Simulation summary

Q: What does rev-vdW-DF2 give for adsorbed atomic Co on Si-terminated CoSi2(111) precovered with 8.1 × 10¹⁴ Cl atoms/cm² (1.12 nm² cell) (remark: the surface itself rearranges)?
A: The shortest bond from adsorbate Co to surface Si is 2.31 Å and the shortest bond from adsorbate Co to surface Co is 2.75 Å.

Q: What does rev-vdW-DF2 give for Co(cyclo[CCHCHCHCH])(CO)2 adsorbed on Co/Si-terminated CoSi(100) (remark: some starts fell apart, so it may be short-lived)?
A: The shortest bond from adsorbate Co to surface Si is 2.32 Å, the shortest bond from adsorbate Co to surface Co is 2.59 Å, the shortest bond from adsorbate C to surface Co is 1.83 Å, the shortest bond from adsorbate C to surface Si is 2.30 Å, the longest Co-C bond length within the adsorbate is 2.18 Å and the longest C-C bond length within the adsorbate is 1.46 Å.